[r2SCAN+rVV10] SbSe (space group Cmce): crystal density = 5.99 g cm⁻³, cohesive energy of the solid = 2.98 eV atom⁻¹